Calculated properties

compound  symmetry  case  theory  remark  result
Zr2Zn3Sn3  Pmmm  -  r2SCAN meta-GGA  -  length of lattice vector a 4.363 angstrom; cell length b 4.308 angstrom; lattice constant c 8.376 angstrom; ρ 7.750 g cm⁻³; mean nearest-neighbor separation 2.959 angstrom; average distance between Sn and its 12 nearest neighbours 3.046 angstrom
Sr4SSe3  P2/c  -  DFT (PBEsol)  -  v_t (polycrystal) 2.618 km/s; Debye temperature from elastic constants 281.3 K
SrIr2Si2  I4/mmm  neutral Si-on-Ir antisite, 45-atom cell, from the pure elements  HSE06 hybrid DFT  doubtful: it includes the strain energy of another functional's geometry  E_form 3.4 eV
uranyl difluoride  -  substitutional S impurity at the F site in a sheet, 1 of 14 replaced  PBEsol+U  doubtful: the result may have an error that comes from the set-up or the analysis  E_vac − E_CBM 7.6 eV
Ti3Fe2Ga  P4/mmm  -  DFT (PBEsol)  -  electronic density of states near the Fermi level (within about 0.2 eV) 0.702 states/eV per atom
Co5Ga6  C2/m  neutral Co-on-Ga antisite (12-fold site), 33-atom cell  DFT (PBEsol)  -  mean radial shift ⟨Δr⟩ of the defect's first neighbours (negative if inward) -0.030 angstrom; greatest distance moved by any host atom 0.093 angstrom
LaRuIn  P31m  -  r2SCAN+SOC  -  electronic density of states near the Fermi level (within about 0.4 eV) 0.720 states/eV per atom
AlB2As3  P3m1  neutral antisite As on the Al sublattice, 54 atoms per supercell, pure elements as reference  DFT (PBEsol)  -  E_form 1.7 eV